With r²SCAN, we obtain for ordered Sc<sub>0.8</sub>Al<sub>0.2</sub>N (space group #71) (remark: doubtful) a m<sub>e</sub>* of 0.29 mₑ.
Calculations on Pt<sub>2</sub>Pd<sub>2</sub>Ni<sub>2</sub>Si<sub>3</sub> (space group #38) with SevenNet-l3i5 (machine-learned potential) (remark: doubtful: it relaxed to a cell whose proportions differ from the given one's by over 8%) yield an E<sub>f</sub> of -0.61 eV/atom.
Calculations on a neutral Be vacancy in BeSe (space group P63mc) (under -3% of biaxial strain in the (0001) plane, 36-atom cell) with PBEsol (remark: doubtful) yield a total magnetic moment per cell of 0.160 μ_B and a largest single-site spin moment (m<sub>max</sub>) of 0.022 μ_B.
Calculations on Ta<sub>2</sub>ZrSi<sub>6</sub> (space group #21) with PBE yield an a of 4.884 Å, a cell length b of 8.397 Å and a lattice parameter c of 6.698 Å.
Calculations on the (001) surface of CdSbS<sub>2</sub>Cl (space group #62) (12.8 Å film) with LDA yield an E<sub>surf</sub> of 0.47 J/m2.
Calculations on the (010) surface of monoclinic LiBO<sub>2</sub> (6.6 Å film) with r²SCAN yield a mean nearest-neighbour distance of 1.479 Å, a z<sub>max</sub> − z<sub>min</sub> of the slab's atomic positions of 4.594 Å and a minimum atomic pair distance r<sub>min</sub> of 1.315 Å.
With PBE, we obtain for BAl<sub>2</sub>N<sub>3</sub> (space group #8) a V/N of 9.0 Å³ per atom.
Calculations on the (100) surface of SiWO4 (space group Cmmm) (6.4 Å film) with PBE (remark: doubtful: the gap is so narrow that the bands may be crossed or inverted) yield a calculated E<sub>g</sub> of 0.05 eV.
With PBE, we obtain for the (100) surface of Sn<sub>4</sub>CuAu<sub>3</sub> (space group #12) (11.0 Å film) a mean nearest-neighbour distance of 2.691 Å, a z<sub>max</sub> − z<sub>min</sub> of the slab's atomic positions of 10.38 Å and a minimum atomic pair distance r<sub>min</sub> of 2.612 Å.
Calculations on a neutral Se vacancy (site 3 of 5) in Cd8Se5Te3 (space group Cm) (32-atom cell, from the pure elements) with r²SCAN (remark: doubtful: it includes the strain energy of another functional's geometry) yield a defect formation energy of 2.76 eV.
With PBE+U+D3(BJ), we obtain for Cu<sub>2</sub>Na<sub>3</sub>F<sub>5</sub> (space group #139) a calculated E<sub>g</sub> of 0.83 eV.
Calculations on NbTaC (space group #8) with PET-OMAD-S (machine-learned potential) yield an E<sub>f</sub> of -0.61 eV/atom.